Simulation summary

Formula; System; Theory; Remark; Core-level Cl 2p3/2 binding energy (from the vacuum level of the adsorbate-free surface, calibrated to one measured line) [eV]
hydroxylated monoclinic (1̄11) HfO₂ with surface densities of 2.3 × 10¹⁴ cm⁻² terminal OH, 2.3 × 10¹⁴ cm⁻² bridging OH and 2.3 × 10¹⁴ cm⁻² H₂O; "Cl atom (no bond to the surface; accepting 3 H bonds from O) of reacted SiCl4 (split into Cl3Si (on Hf and O) and Cl (with no bond to the surface)), adsorption density 0.76 nm⁻²"; HSE06 ΔSCF on r2SCAN+rVV10 geometries; "its lab check passed, but had no case like this; other products may be lower"; 202.16